DFT results

Ba-Ag-Au-Bi compound Ba2AgAuBi2 in P-6m2 by r2SCAN+rVV10 => theoretical energy gap 0.0 eV
perovskite MnVO3 by DFT-HSE06 => magnitude of the largest Mn magnetic moment within atomic spheres 4.16 μ_B, magnitude of the largest V magnetic moment within atomic spheres 0.78 μ_B